DFT results

Task: estimate the AM05 result for tetragonal Pt5Fe3Mn2 [P4/mmm] (remark: not the ground state).
Answer: density of states within about 0.2 eV of the Fermi energy 0.779 states/eV per atom, spin polarization near the Fermi level -25.70 % and highest spin moment of any atom 3.538 μ_B